Compound; Method; Remark; Reaction enthalpy at 298 K [kJ/mol]
exchange reaction Mo(CH3)F5(g) + Al(CH3)3(g) → Mo(CH3)2F4(g) + Al(CH3)2F(g); PBE0-D3(BJ)//ωB97X-D3(BJ); not checked against measurements; -103.9
the gas-phase ligand exchange Hf(CH3)I3 + Al(CH3)3 → Hf(CH3)2I2 + Al(CH3)2I; PW6B95-D3(BJ)//ωB97X-D3(BJ); not checked against measurements; 24.6
the gas-phase ligand exchange MoO2F2 + SiH(CH3)3 → MoH(O)2F + SiF(CH3)3; r2SCAN-D4//ωB97X-D3(BJ); not checked against measurements; -16.6
the gas-phase protolysis Al(CH3CH(CH3)O)(CH3)2 + CH3SH → Al(CH3CH(CH3)O)(CH3S)(CH3) + CH4; PBE0-D3(BJ)//ωB97X-D3(BJ); -; -107.9